DFT results

Task: estimate the r²SCAN result for Sc at the Cu(111)/TiN(111) coincidence interface with N-terminated TiN (ground-state solute site, one solute per 0.66 nm² of interface, lattice-matched at 4:3 surface cells with a 30° twist, TiN strained by -2.4% and -2.4%) (remark: an idealized interface, with no sites tried inside the TiN; the two sides sheared, so it depends on the coverage).
Answer: d_min(Sc-N) at the Sc solute 2.07 Å, d_min(Sc-Cu) at the Sc solute 2.55 Å, net atomic charge of the Sc solute (Bader) 1.68 e and Voronoi cell volume of the Sc solute 11.4 Å³